Simulation summary

Q: What does r²SCAN+rVV10 give for La1 Ru4 Sb12 in Im-3?
A: The volume per atom is 24 Å^3/atom.

In the lab, Xe (solid, Fm-3m) shows a band gap of 9.32 eV (4.2 K, exciton absorption series limit).
Task: estimate the DFT-LDA result for xenon in Fm-3m.
Answer: theoretical band gap 5.8 eV

Q: What does DFT (PBEsol) give for Cd1 Cu2 Ge1 S3 Se1 in Cm (ordered Cm structure with 50% unlike-atom pairs)?
A: The energy relative to the Cm ordering with 67% unlike pairs is 19.96 meV atom⁻¹.

Q: What does DFT-LDA give for Co1 Ru3 Sc2 in R-3m?
A: The elastic stiffness coefficient c<sub>33</sub> is 326.7 GPa, the elastic stiffness coefficient c<sub>44</sub> is 58.64 GPa, the largest local spin magnetic moment μ<sub>spin</sub> is 0.000 μ_B, the Poisson's ratio from the Hill-averaged bulk and shear moduli is 0.364, the polycrystalline P-wave velocity is 5.941 km/s and the polycrystalline transverse sound velocity is 2.749 km/s.

Q: What does HSE06 hybrid DFT give for Ni1 Pt2 Ru3 in P3m1?
A: The N(E) within ~0.2 eV of E<sub>F</sub> is 0.756 states/eV per atom.

Q: What does r2SCAN meta-GGA give for Cr2Hf2C3 in R3m (+1% biaxial strain in the (10-10) plane)?
A: The volume per atom is 12 Å^3/atom.

Q: What does DFT-LDA give for YReNi4 in F-43m (on the lattice of YMnNi4)?
A: The N(E) within ~0.2 eV of E<sub>F</sub> is 1.518 states/eV per atom, the spin polarization P close to the Fermi level is 1.73 % and the largest local spin magnetic moment μ<sub>spin</sub> is 1.008 μ_B.

Q: What does MACE-MPA-0 (machine-learned potential) give for Ge2 La1 Pd1 Pt1 in I-4m2?
A: The frequency of the lowest Γ-point optical mode (negative values denote imaginary frequencies) is 38.13 cm⁻¹.

Q: What does HSE06 hybrid DFT give for VTe2 in P63mc (at 0.5 GPa)?
A: The theoretical band gap is 0.0 eV.

Q: What does r2SCAN meta-GGA give for Cl6 Cu1 Li1 Pb2 in R3 (remark: doubtful)?
A: The direction-averaged hole mass m<sub>h</sub> (harmonic mean) is 4.677 m0.

Task: estimate the MACE-MPA-0 (machine-learned potential) result for RuPt2AgIr4 in R-3m.
Answer: frequency of the lowest Γ-point optical mode (negative values denote imaginary frequencies) -61.55 cm⁻¹

Q: What does HSE06 hybrid DFT give for Ag3 Hf1 S4 Tl1 in P-43m?
A: The Poisson's ratio from the Hill-averaged bulk and shear moduli is 0.392 and the polycrystalline P-wave velocity is 2.780 km/s.